DFT results

## rock-salt magnesium sulfide
DFT-PBE results
remark: doubtful: the result may have an error that comes from the set-up or the analysis
conduction-band effective mass: 0.35 m₀

## FO3TeV (space group #11)
PBE+U results
length of lattice vector a: 4.085 Å
b lattice parameter: 6.482 Å
c-axis length: 6.454 Å
conventional unit cell angle β: 92.90 deg

## Ag2GeHgS4 (space group #82)
PET-MAD-S 1.6 (machine-learned potential) results
B0: 55 GPa

## Mg2CdCaS4 (magnesium cadmium calcium sulfide) (space group #8)
DFT-r2SCAN results
remark: doubtful: it includes the strain energy of another functional's geometry
ΔHf: -1.53 eV/atom

## Sr2ZrSnO6 (strontium zirconium tin oxide) (space group #225)
rVV10 results
theoretical minimum direct band gap: 4.114 eV

## ZrPdGe2Si2 (space group C2)
r2SCAN+rVV10 results
N(E) within ~0.2 eV of EF: 0.479 states/eV per atom

## InGa2AlO6 (indium gallium aluminum oxide) (space group #8)
DFT (LDA) results
reciprocal of the direction-averaged inverse hole effective mass: 2.788 m₀

## CoGeNi5Si2 (space group #38), keeping the Pd5CoSi2Ge lattice
DFT-PBE results
N(E) within ~0.2 eV of EF: 0.684 states/eV per atom

## half-Heusler MgPtSb (space group F-43m)
DFT-PBEsol results
ΔHf: -0.70 eV/atom

## HIV (space group #194)
DFT (LDA) results
N(E) within ~0.2 eV of EF: 1.254 states/eV per atom
spin polarization ratio near the Fermi energy: 100 %
maximum local spin moment: 2.544 Bohr magnetons

## La8Te (lanthanum telluride) (space group #189), biaxially strained by +4.5% in the (11-20) plane
DFT-PBEsol results
N(E) within ~0.2 eV of EF: 1.505 states/eV per atom
strain energy: 19.41 meV per atom
mean in-plane stress σ∥ (positive = tensile): 2.001 GPa

## ZrSi4C5 (space group R3m)
PET-OMAD-S (machine-learned potential) results
average volume per atom: 11.4 Å^3/atom